- amorphous SiO2 with 4.1 OH/nm², pentakis(dimethylamido)tantalum adsorbed on a full inhibitor layer of bis(dimethylamino)dimethylsilane (bound by SiMe2(NMe2)2 + H* → SiC4H12N* + C2H7N; 2.1 per nm²), lateral cell area: 1.45 nm²: rev-vdW-DF2//r2SCAN+rVV10 (remark: not checked against measurements; one patch of a glass that a learned potential made; the slab has a lower form) molecular ΔE_ads (negative for binding) -0.76 eV